First-principles data

We ran r2SCAN on monoclinic CaAlNbO5 [#15] and found that its mean Bader charge (Ca) is 1.65 e, its mean Bader charge (Al) is 2.56 e, its mean Bader charge (Nb) is 2.95 e and its mean Bader charge (O) is -1.43 e.

When Sn2Se3 [Pnma] is calculated with r2SCAN+rVV10, the mean Bader charge (Sn) is 1.14 e and the mean Bader charge (Se) is -0.76 e.

When monoclinic NaAg2ICl8 [#10] is calculated with r2SCAN+rVV10, the mean Bader charge (Na) is 0.89 e, the mean Bader charge (Ag) is 0.84 e, the mean Bader charge (I) is 1.18 e and the mean Bader charge (Cl) is -0.47 e.

We ran r2SCAN on cubic TmH2 [#225] and found that its mean Bader charge (Tm) is 1.67 e and its mean Bader charge (H) is -0.83 e.

We ran r2SCAN+rVV10 on monoclinic CaHPO3·H2O [#14] and found that its mean Bader charge (Ca) is 1.67 e, its mean Bader charge (H) is 0.22 e, its mean Bader charge (P) is 3.67 e and its mean Bader charge (O) is -1.50 e.

We ran r2SCAN on orthorhombic MoIr2 [#62] and found that its mean Bader charge (Mo) is 1.06 e and its mean Bader charge (Ir) is -0.53 e.

When orthorhombic CdBeSe2 [#26] is calculated with r2SCAN, the mean Bader charge (Cd) is 0.81 e, the mean Bader charge (Be) is 1.64 e and the mean Bader charge (Se) is -1.22 e.

We ran r2SCAN+rVV10 on triclinic C11H21O2P [#2] and found that its mean Bader charge (C) is -0.05 e, its mean Bader charge (H) is 0.02 e, its mean Bader charge (P) is 3.00 e and its mean Bader charge (O) is -1.38 e.

When CaMnOS [P63mc] is calculated with r2SCAN, the mean Bader charge (Ca) is 1.56 e, the mean Bader charge (Mn) is 1.23 e, the mean Bader charge (O) is -1.44 e and the mean Bader charge (S) is -1.35 e.

When monoclinic TlPbGeCl5 [#15] is calculated with r2SCAN+rVV10, the mean Bader charge (Tl) is 0.77 e, the mean Bader charge (Pb) is 1.34 e, the mean Bader charge (Ge) is 1.16 e and the mean Bader charge (Cl) is -0.65 e.

We ran r2SCAN on Chevrel-phase MgMo3Se4 [P-1] and found that its mean Bader charge (Mg) is 1.67 e, its mean Bader charge (Mo) is 0.78 e and its mean Bader charge (Se) is -1.00 e.

We ran r2SCAN on orthorhombic Ba2PdCuAl4 [#38] and found that its mean Bader charge (Ba) is 1.16 e, its mean Bader charge (Pd) is -2.85 e, its mean Bader charge (Cu) is -2.08 e and its mean Bader charge (Al) is 0.65 e.

We ran r2SCAN+U on rhombohedral UPuO4 [#166] and found that its mean Bader charge (U) is 2.84 e, its mean Bader charge (Pu) is 2.21 e and its mean Bader charge (O) is -1.26 e.

We ran r2SCAN on hexagonal Y(ClO4)3 [#176] and found that its mean Bader charge (Y) is 2.44 e, its mean Bader charge (Cl) is 3.50 e and its mean Bader charge (O) is -1.08 e.

We ran r2SCAN on Ca3Y3Sn4 [Amm2] and found that its mean Bader charge (Ca) is 1.29 e, its mean Bader charge (Y) is 1.24 e and its mean Bader charge (Sn) is -1.90 e.

We ran r2SCAN on cubic ScFeZn4 [#216] and found that its mean Bader charge (Sc) is 1.51 e, its mean Bader charge (Fe) is -0.06 e and its mean Bader charge (Zn) is -0.36 e.

When cubic ScCoRhIn [#216] is calculated with r2SCAN, the mean Bader charge (Sc) is 1.55 e, the mean Bader charge (Co) is -0.45 e, the mean Bader charge (Rh) is -1.29 e and the mean Bader charge (In) is 0.18 e.

When monoclinic Pt5Ge2 [#15] is calculated with r2SCAN, the mean Bader charge (Pt) is -0.34 e and the mean Bader charge (Ge) is 0.85 e.

We ran r2SCAN on rhombohedral Ca3Y5Se8 [#166] and found that its mean Bader charge (Ca) is 1.42 e, its mean Bader charge (Y) is 1.73 e and its mean Bader charge (Se) is -1.62 e.

When orthorhombic Mg2Co3Ga4 [#69] is calculated with r2SCAN, the mean Bader charge (Mg) is 1.60 e, the mean Bader charge (Co) is -0.59 e and the mean Bader charge (Ga) is -0.36 e.

When sphalerite (ZnS) is calculated with r2SCAN, the mean Bader charge (Zn) is 0.96 e and the mean Bader charge (S) is -0.96 e.

When monoclinic Ca3NiPd [#11] is calculated with r2SCAN, the mean Bader charge (Ca) is 1.24 e, the mean Bader charge (Ni) is -1.32 e and the mean Bader charge (Pd) is -2.41 e.

We ran r2SCAN+rVV10 on monoclinic CuAl2Se3I [#8] and found that its mean Bader charge (Cu) is 0.41 e, its mean Bader charge (Al) is 2.20 e, its mean Bader charge (Se) is -1.39 e and its mean Bader charge (I) is -0.65 e.

When monoclinic Ti3SnO8 [#3] is calculated with r2SCAN, the mean Bader charge (Ti) is 2.37 e, the mean Bader charge (Sn) is 2.62 e and the mean Bader charge (O) is -1.22 e.